Calculated properties

* HfSiTe (P4/nmm): PBE+D3(BJ) lowest optical phonon at the zone centre (negative if imaginary) 72.01 cm⁻¹
* TiTaSi2 (P-6m2): PBEsol lowest optical phonon at the zone centre (negative if imaginary) 135.1 cm⁻¹
* MgO8Re4 (R-3m): SevenNet-l3i5 (machine-learned potential) (remark: doubtful: it relaxed to a cell whose proportions differ from the given one's by over 8%) lowest optical phonon at the zone centre (negative if imaginary) -148.4 cm⁻¹
* Al4P2AsSb (Pmm2), +3% uniaxial strain along [001]: SevenNet-0 (machine-learned potential) lowest optical phonon at the zone centre (negative if imaginary) 72.69 cm⁻¹
* O2Ti (Fm-3m), lattice parameters set to ZrO2 values: PET-MAD-S 1.6 (machine-learned potential) lowest optical phonon at the zone centre (negative if imaginary) -259.6 cm⁻¹
* Mg2SeTe (Pmn2_1): PBEsol lowest optical phonon at the zone centre (negative if imaginary) 38.81 cm⁻¹
* MgTlH3 (Pm-3m), +3% biaxial strain in the (110) plane: PBE lowest optical phonon at the zone centre (negative if imaginary) 20.65 cm⁻¹, mean electronic relative permittivity 6.784
* CuAu-ordered InGaSb2 (P-4m2), -1% biaxial strain in the (001) plane: LDA lowest optical phonon at the zone centre (negative if imaginary) 40.43 cm⁻¹
* WMo2C3 (P-6m2), at 6 GPa: PBEsol lowest optical phonon at the zone centre (negative if imaginary) 173.2 cm⁻¹
* zinc-blende GeC (F-43m), +2.4% uniaxial strain along [111]: GFN1-xTB (tight binding) lowest optical phonon at the zone centre (negative if imaginary) 563.6 cm⁻¹
* Li2TaNbO6 (R-3): SevenNet-l3i5 (machine-learned potential) lowest optical phonon at the zone centre (negative if imaginary) -99.75 cm⁻¹
* PdP2 (C2/c): r2SCAN lowest optical phonon at the zone centre (negative if imaginary) 122.4 cm⁻¹
* CrNaSe2 (R-3m): LDA lowest optical phonon at the zone centre (negative if imaginary) 136.4 cm⁻¹
* BiIn2Sb (R3m): PBEsol+D3 lowest optical phonon at the zone centre (negative if imaginary) 25.06 cm⁻¹
* Sr2GaTaO6 (I4/m): PBEsol lowest optical phonon at the zone centre (negative if imaginary) 13.05 cm⁻¹, mean electronic relative permittivity 4.561, long-wavelength refractive index (mean over directions) 2.136, birefringence (extraordinary less ordinary index) 0.015
* hcp Li (P63/mmc), +2% uniaxial strain along [11-20]: MEAM (force field) lowest optical phonon at the zone centre (negative if imaginary) 119.2 cm⁻¹
* GeSi5 (P31m), on the lattice of SnSi5: PET-OMat-S (machine-learned potential) lowest optical phonon at the zone centre (negative if imaginary) 105.2 cm⁻¹
* Sb2Se2Te (R3m), -1% (0001) biaxial strain: PET-OMat-S+D3(BJ) (machine-learned potential) lowest optical phonon at the zone centre (negative if imaginary) 49.07 cm⁻¹
* Co4Fe5Pd (P4/mmm): EAM (force field) (remark: doubtful: it relaxed to a cell whose proportions differ from the given one's by over 8%) lowest optical phonon at the zone centre (negative if imaginary) 81.34 cm⁻¹
* Sb2S3 (Pnma), +1.5% uniaxial strain along [010], other dimensions held: PBE+D3(BJ) lowest optical phonon at the zone centre (negative if imaginary) 22.44 cm⁻¹
* CeIn2O6Pb (R32): SevenNet-0 (machine-learned potential) lowest optical phonon at the zone centre (negative if imaginary) -148.0 cm⁻¹
* Au7LiO4 (C2/m): PBEsol lowest optical phonon at the zone centre (negative if imaginary) -110.9 cm⁻¹
* CdS4Zn3 (P3m1), +2.4% uniaxial deformation along [0001], cell otherwise fixed: PBE lowest optical phonon at the zone centre (negative if imaginary) 44.57 cm⁻¹, mean electronic relative permittivity 6.033
* L11 CuNi, under an applied pressure of 1.5 GPa: EAM (force field) lowest optical phonon at the zone centre (negative if imaginary) 133.9 cm⁻¹